ωB97X-D3(BJ) run on gaseous GaMe2(CH2SiMe3)⁺, doublet, cation of: dimethyl(trimethylsilylmethyl)gallium finished: smallest gallium–carbon internuclear separation (central atom to ligand) = 1.933 Å, maximum Ga–C distance (central atom to ligand) = 2.232 Å, smallest C–Ga–C valence angle = 104 degrees, maximum C–Ga–C valence angle = 148 degrees
optB88-vdW//rev-vdW-DF2 run on an adlayer of MoCp on Mo(110), 1.12 nm² cell (remark: not checked against measurements; lies above a mixture of thinner and denser layers in rev-vdW-DF2) finished: average formation energy per adsorbate with respect to solid Mo, CH4 gas and H2 gas, 1.8 adsorbates/nm² = 4.42 eV
r²SCAN+rVV10 run on a free-standing (111) film of 5 cation layers cut from polar orthorhombic (Pca21) ZrO2, polar axis c, with 2 H2O taken up on each face per 46 Å² cell (remark: not checked against measurements; it may have no barrier to the lower form; only metastable) finished: mean bond distance from O to its 3 nearest-neighbor cations at the surface the polarization points toward = 2.16 Å, mean QTAIM charge of O with 3 nearest-neighbour cations at the polarisation's positive face = -1.34 e, mean bond distance from O to its 4 nearest-neighbor cations at the surface the polarization points toward = 2.23 Å, mean QTAIM charge of O with 4 nearest-neighbour cations at the polarisation's positive face = -1.36 e, d_avg(OH–cation) for 1-coordinate OH at the positive polar surface = 2.02 Å, mean Bader charge on OH bonded to 1 cation at the positive polar face = -0.66 e
ωB97M-V//ωB97X-D3(BJ) run on gas-phase formation of BBr2NHNH2 and HBr from BBr3 and N2H4 by protonolysis (remark: this method missed its lab check on activation energies) finished: ΔH‡(298 K) relative to separated reactants on the singlet surface = -19.9 kJ mol⁻¹
ωB97M-V/SMD//B3LYP-D4 run on reaction Si(OH)3-OGa(OH)2(H2O) + H2O assisted by H3PO4 (aqueous Si–O cleavage, Ga silicate cluster model), 3 added explicit waters, c(etchant) = 1 mol/L, along the associative path (remark: this method missed its lab check; includes the metal's uptake of water; the metal may hold too few waters; forms with a further bridge, which can be much lower, were left out) finished: electronic energy of the pre-reaction complex with respect to the separated reactants = -101.0 kJ mol⁻¹, electronic energy ΔE of the first TS (formation of the silicon-oxygen bond) with the isolated reactants as zero = -40.8 kJ mol⁻¹, electronic energy of INT1 (adduct) relative to the isolated reactants = -44.6 kJ mol⁻¹, electronic energy of the second transition state (2 hydrogen transfers) with respect to the isolated reactants = -24.4 kJ mol⁻¹, electronic energy of the second intermediate (adduct) relative to the isolated reactants = -46.8 kJ mol⁻¹, electronic energy of TS3 (2 H transfers) relative to the separated reactants = -34.5 kJ mol⁻¹
ωB97X-D3(BJ) run on gaseous Si(OH)(OEt)2⁺, singlet, cation of: diethoxo(hydroxo)silicon finished: Si Hirshfeld charge = 0.83 e, hydroxo ligand Hirshfeld charge q(OH) = 0.00 e, Hirshfeld charge on each ethoxo ligand = 0.09 e
non-spin-polarized r²SCAN+rVV10//rev-vdW-DF2 run on reaction Al(acac)Cl* → AlCl* + acac* on IrAl(110), acac: acetylacetonate (remark: the same calculation in rev-vdW-DF2 missed its lab check; these minima needn't be the lowest) finished: ETS − E_min, with min the local minimum just before the transition state = 0.769 eV, reverse barrier height measured from the first local minimum past the saddle point = 0.101 eV
TASK run on Li [Im-3m, #229] (remark: not checked against measurements) finished: ρλ at constant λ = 9.66 ×10⁻¹⁶ Ω m²
r²SCAN+rVV10 run on bare Ru(0001), surface Ru atom (bonded to 9 Ru, and to 2 C and Ru of the adsorbate; level with the adsorbate-free surface's top heavy atom) beside the adsorbed product of the step Ru(dmbd)(CO)3 → Ru(dmbd)(CO)2* + CO* (dmbd = 2,3-dimethylbutadiene), coverage 0.99 per nm² (remark: the product may have lower forms) finished: min. Ru-Ru bond distance = 2.58 Å, largest bonded Ru–Ru distance = 2.82 Å, min. Ru-C bond length (C in adsorbate) = 2.18 Å, longest Ru–C bond length to the adsorbate = 2.39 Å, distance from Ru to the bonded Ru atom of the adsorbate = 2.55 Å
r2SCAN run on RuAl [Pm-3m], in uniaxial strain normal to (111), lateral lattice held (remark: run without spin, though a magnetic state lies lower at the highest stress) finished: length of the most stretched Ru–Al bond at 15% tensile strain = 2.969 Å
r2SCAN run on diffusion of the Si self-interstitial along the coincidence interface of C54 TiSi2(001) with Si-terminated 3C-SiC(111), interface built from 3 and 7 surface cells respectively, rotated 10.7° relative to each other, SiC strain components 1.6% and 1%, shortest cell edge a and longest c (remark: this method missed its lab check; an idealized interface; may depend on the cell's width) finished: segregation energy referenced to the identical defect in bulk TiSi2 (negative values favor segregation) = -0.70 eV
r²SCAN+rVV10 run on wz-GaN with a cation-site Lu concentration of 8.33%, (0001) layer biaxially strained by -1%, one Ga44Lu4N48 quasirandom cell, no configurational averaging (remark: not checked against measurements) finished: square of the thickness-mode electromechanical coupling factor kt = 2.0 %
HSE06 run on hexagonal La2O3 [P-3m1, #164], pair made of an yttrium atom occupying a lanthanum lattice site and a lanthanum vacancy, at the energy minimum of the migration path (remark: a rival form or path lies close; not checked against measurements) finished: relaxation volume in charge state -3 with the Fermi level at the valence band maximum = 5.4 Å^3, relaxation volume of the defect with charge -3, electron chemical potential at the CBM = 2.9 Å^3
r2SCAN run on underdense amorphous InGaZnO4 of density 5.24 g/cm³, O atom (bonded to 3 In and 1 Ga; 3.19 Å from the defect) at an O vacancy (charge 0; the missing O was bonded to 1 In, 1 Ga and 1 Zn; nearest metals Zn at 1.6 Å, Ga at 1.8 Å, In at 2.5 Å, Zn at 2.6 Å and In at 3.1 Å) (remark: such values missed their lab check; a learned potential made the glass) finished: C_Q(¹⁷O) = -3.90 MHz, quadrupolar asymmetry parameter ηQ = 0.36
rev-vdW-DF2 run on TiBr2* dissociation to TiBr* + Br* over Si-terminated TiSi(210) (lattice constants b < c < a) (remark: this method puts whole depositions too far uphill) finished: reaction energy with each species adsorbed separately = 1.06 eV
CCSD(T)//ωB97X-D3(BJ) run on gas-phase ion-pair formation e⁻ + HfCp → Hf⁺ + Cp⁻ + e⁻ (remark: not checked against measurements; spin-contaminated; an atom's spin-orbit lowering may be too small) finished: thermochemical threshold at 0 K = 8.99 eV
LAK on r²SCAN geometries run on amorphous form of Ga2O3, metal with a share of the trapped electrons at interstitial H (charge -1; with two electrons trapped on metals) (remark: such values missed their lab check; a learned potential made the glass; most sites include a lasting rearrangement of the glass; most sites are probably less stable than at charge +1) finished: average magnitude of C_Q(⁷¹Ga) over 29 such Ga sites = 27.7 MHz, ⁷¹Ga nuclear quadrupole coupling constant C_Q (smallest absolute value, 29 sites with Ga in that position) = 13.2 MHz, ⁷¹Ga QCC magnitude (C_Q), max. of 29 sites where the metal is Ga = 47.6 MHz, 1σ site-to-site scatter of the unsigned ⁷¹Ga quadrupole coupling C_Q (e²qQ/h) for 29 sites where the atom in question is Ga = 7.7 MHz, size of the quadrupole coupling C_Q of ⁷¹Ga (mean over the 20 sites where it's bonded to 3 O) = 28.3 MHz, size of the quadrupole coupling C_Q of ⁷¹Ga (mean over the 8 sites where it's bonded to 4 O) = 23.8 MHz
B2GP-PLYP-D3(BJ)//ωB97X-D3(BJ) run on gaseous GeCl3(OtBu), name: (tert-butoxy)trichlorogermane (remark: not checked against measurements) finished: vertical IE = 10.69 eV, vertical EA = 0.08 eV, electron affinity (adiabatic) = 1.48 eV, VDE of the anion = 3.22 eV
r²SCAN+rVV10 run on F adsorbed on clean diamond C(100)-2×1 with unbuckled dimers, 19.8 atoms/nm², lateral cell area of 1.01 nm² (remark: a rebuilt layer, which a real surface needn't reach; r2SCAN+rVV10's magnetism here may be an artefact; this coverage is unstable against its neighbours, or a lower structure was missed; this method missed its lab check on level shifts) finished: highest occupied energy level of the slab with respect to vacuum = -7.72 eV, E_LUMO − E_vac of the slab = -5.14 eV
r2SCAN run on wz-ZnO with a cation-site Cd concentration of 8.33%, cell and ions relaxed to zero stress, single Zn44Cd4O48 SQS cell (remark: not checked against measurements) finished: √(C33^D/ρ) = 6.23 km/s
r²SCAN on HSE06 geometries run on hexagonal BN, nitrogen vacancy, at the measured lattice, charge 0, spin 1/2, about Cs symmetry, nucleus: B with 2 N at 1.46 to 1.48 Å, 2.42 Å from the atom with the most spin, mean of 2 alike finished: CQ(¹¹B) = 2.70 MHz, net unpaired spin inside the atomic Voronoi polyhedron = 0.179 electrons
r²SCAN with semicore states run on In-Ga-Zn oxide (amorphous, 4:1:1 metal atomic ratio), O atom (bonded to 3 In at 2.08 to 2.17 Å), defect-free quenched configuration #2 (remark: such values missed their lab check; a learned potential made the glass) finished: C_Q(¹⁷O) = 3.32 MHz
r²SCAN+rVV10 run on freestanding (110)-oriented tetragonal HfO2 (P42/nmc) thin film with a thickness of 6 cation layers, Miller indices referred to a 3.6 × 3.6 × 5.2 Å cell, clean surface, symmetry-constrained (remark: this method missed its lab check; keeps its phase only while its symmetry is held) finished: cation interlayer relaxation Δd_1,2 vs. bulk (counted from the surface inward, top and bottom averaged) = 2.4 %, cation interlayer relaxation Δd_2,3 vs. bulk (counted from the surface inward, top and bottom averaged) = 1.1 %, cation interlayer relaxation Δd_3,4 vs. bulk (counted from the surface inward, top and bottom averaged) = 0.6 %
PBEsol run on Rh_5 cluster on monolayer WS2, no reaction with the surface (remark: the same calculation in r2SCAN+rVV10 missed its lab check; the flat form isn't level) finished: energy of the heaped or upright form less the flat-lying form = -0.56 eV
LDA run on tetragonal polymorph of HfO2 (P42/nmc) with titanium replacing 12.5% of the host cations, in-plane lattice fixed to the polar phase's (111) plane at -2% biaxial strain, most stable orientation of this phase, one Hf28Ti4O64 special quasirandom structure (remark: the same calculation in r2SCAN+rVV10 missed its lab check; the tetragonal cell is distorted, and is tetragonal only on average; linear only in small fields; functionals disagree widely) finished: mean static k value at fixed strain = 33.2, static ε^S33 in the film frame, fourfold axis at ~55° to the film normal = 28.4, lowest principal clamped static permittivity ε^S = 19.9, intermediate principal static dielectric constant (strain-clamped) = 32.6, highest principal static k value at fixed strain = 47.1
r2SCAN run on one added water molecule (whole or as two hydroxyls) in amorphous In-Ga oxide (In:Ga = 1:2), at a site beside a void where it rests at charge 0 as two hydroxyls, with O bonded to Ga at 1.86 Å, Ga at 2.09 Å, and O bonded to Ga at 1.89 Å, Ga at 2.07 Å, Fermi level at the conduction band minimum, against water vapour (remark: a learned potential made the glass; not checked against measurements, and a related check on crystals missed; without dispersion; one site in one model) finished: energy of formation for charge state 0 = -1.25 eV
RPBE on rescaled r²SCAN geometries run on Rh [Fm-3m, #225], oxygen in an interstitial position, H2O and H2 partial pressures of 1 bar each, compound formation neglected (remark: the same calculation in r2SCAN missed its lab check on heats of solution) finished: log₁₀ solubility of O (O/host atomic ratio) at 100 °C = -51.2, log₁₀ solubility of O (O/host atomic ratio) at 400 °C = -29.3, log₁₀ solubility of O (O/host atomic ratio) at 800 °C = -19.0
rev-vdW-DF2//r²SCAN+rVV10 run on amorphous SiO2 with 4.1 OH/nm², reaction [C11H19O2]* + HfCp(NMe2)3 → NMe2* + [C11H19O2]Hf(C5H5)(NMe2)2 (HfCp(NMe2)3 = (cyclopentadienyl)tris(dimethylamido)hafnium) at a full inhibitor layer of 2,2,6,6-tetramethyl-3,5-heptanedione (enol) (bound by Hthd + OH* → C11H19O2* + H2O; 1.4 per nm²), lateral cell area: 1.45 nm² (remark: not checked against measurements; from a constrained structure, not a true saddle; one patch of a glass that a learned potential made; the reference layer relaxed to a lower form; the slab has a lower form) finished: energy of the transition state with respect to the separated reactants = 3.49 eV, barrier height measured from the adsorbed state = 4.28 eV
ωB97M-V/C-PCM//B3LYP-D4 run on acidic Si–O hydrolysis (cluster: Si(OSiH3)F2-OSiH3, model for: SiO2, etchant: aq. H3O⁺), 3 added explicit waters, c(etchant) = 1 mol/L, along the associative path (remark: this method missed its lab check; the change with temperature is unreliable; probably too high, as the hydronium must stay beside the bond) finished: log10 of the reaction rate per bond in 1/s from the Eyring equation at 80 °C with 1 M etchant = -2.3, log10 of the reaction rate per bond in 1/s from the Eyring equation at 160 °C with 1 M etchant = -1.6
LAK ΔSCF on r²SCAN geometries run on indium gallium oxide (amorphous, 3 In per 1 Ga), In atom (neighbours O at 2.17, 2.17, 2.23, 2.24, 2.27 and 2.62 Å; H at 2.00 Å; nearest metal In at 3.29 Å; 2.0 Å from the defect) at an O vacancy holding one H (charge +1; as H on metal; the missing O was bonded to 3 In; nearest metals In at 2.0 Å, In at 2.1 Å, In at 2.2 Å, In at 3.7 Å and In at 3.7 Å) (remark: not checked against measurements; a learned potential made the glass; without the cell's charged background, about 0.2 eV higher per unit of positive charge) finished: indium 3d core-level binding energy minus its mean value in the film without defects = 0.33 eV
r2SCAN run on an extra Cu atom in amorphous Al2SiO5, charge 0, mean over cells (remark: not checked against measurements; a learned potential made the glass; charge or spin leaves the guest in some cells) finished: ΔE‡ for 10 Å migration from the lowest-energy site = 1.39 eV
RPBE run on the fcc Ir(111) / about 15 Å of melt-quenched TaN / fcc Ir(111) junction, the lowest in energy of 3 small samples, listed from the bottom up, close-packed rows parallel, the two leads twinned (remark: the same calculation in r2SCAN missed its lab check; a learned potential made the glass) finished: rigid W_sep at the weakest rigid cut = 3.07 J m-2, relaxed W_sep at the weakest rigid cut = 2.90 J m-2, unrelaxed work of separation of the lower Ir/TaN interface = 5.90 J m-2, rigid W_sep between the TaN and the upper Ir = 5.62 J m-2